{"formula": "substitutional I at a site 2.2 Å below the Ir(111) surface", "xc": "r2SCAN+rVV10 on rescaled rev-vdW-DF2 geometries", "remark": "the same calculation in rev-vdW-DF2 missed its lab check on pure metals", "substitution energy ΔE_sub (I source: HI gas minus 0.5 H2, Ir sink: solid Ir) [eV]": 4.27, "energy change on moving the impurity to this site from an equivalent site 4.4 Å below the surface [eV]": -0.51}
{"formula": "P_Ti in γ-TiAl(110) (Al termination, site depth 4.2 Å)", "case": "4-atom cell indexing", "xc": "r2SCAN+rVV10 on rescaled rev-vdW-DF2 geometries", "remark": "the same calculation in rev-vdW-DF2 missed its lab check on pure metals; the slab may have a lower magnetic state", "energy change on replacing one titanium atom with phosphorus drawn from gaseous PH3 less 3/2 H2, the removed atom going to solid titanium [eV]": -0.27}
{"formula": "Cu_Ni substitutional defect 0.7 Å beneath the Ni-terminated (100) surface of δ-Ni2Si", "case": "axis convention b < a < c", "xc": "r2SCAN+rVV10 on rescaled rev-vdW-DF2 geometries", "remark": "the same calculation in rev-vdW-DF2 missed its lab check on pure metals; the clean slab may be magnetic", "substitution energy of Cu for Ni relative to solid Cu and ferromagnetic bulk Ni [eV]": 0.39}
{"formula": "As in place of one Nb atom 1.2 Å below the Si-terminated NbSi2(10-12) surface", "case": "As relaxes off the site", "xc": "RPBE on rescaled rev-vdW-DF2 geometries", "remark": "the same calculation in rev-vdW-DF2 missed its lab check on pure metals; metastable, as a structure with a displaced host atom lies lower", "energy change on replacing one niobium atom with arsenic drawn from gaseous AsH3 less 3/2 H2, the removed atom going to solid niobium [eV]": 2.00}